First-principles data

1. TiW in Cmmm, +1.6% biaxial strain in the (010) plane, other dimensions held: PBE+SOC average DOS within approximately ±0.2 eV of the Fermi level 1.432 states/eV per atom, avg. Fermi velocity v$_{F}$ 3.655 10⁵ m/s
2. MoWO$_{5}$ in I4mm: GGA-PBEsol average DOS within approximately ±0.2 eV of the Fermi level 0.391 states/eV per atom
3. TiS in P6$_{3}$/mmc: DFT-LDA average DOS within approximately ±0.2 eV of the Fermi level 0.566 states/eV per atom, avg. Fermi velocity v$_{F}$ 2.820 10⁵ m/s
4. Co$_{2}$Si in P6$_{3}$/mmc, at 3 GPa: r²SCAN average DOS within approximately ±0.2 eV of the Fermi level 0.770 states/eV per atom
5. Si$_{3}$CGe$_{2}$ in P3m1: PW91 average DOS within approximately ±0.2 eV of the Fermi level 0.113 states/eV per atom
6. Hf$_{3}$Co$_{3}$Ge$_{2}$Si in P$\bar{6}$: GGA-PBEsol average DOS within approximately ±0.2 eV of the Fermi level 0.664 states/eV per atom, spin polarization near E$_{F}$ 0.45 %, largest single-site spin moment (m$_{max}$) 0.094 μB
7. Ru5Ir in R32, -1% uniaxial strain along [11-20]: r²SCAN average DOS within approximately ±0.2 eV of the Fermi level 0.812 states/eV per atom, strain energy E$_{s}$ 2.444 meV per atom, tension-positive uniaxial stress -5.487 GPa
8. Hf$_{3}$ZrCN$_{3}$ in Pmm2, biaxially strained by -2% in the (001) plane: GGA-PBEsol average DOS within approximately ±0.2 eV of the Fermi level 0.270 states/eV per atom, strain energy E$_{s}$ 17.75 meV per atom, average in-plane stress (tensile positive) -12.37 GPa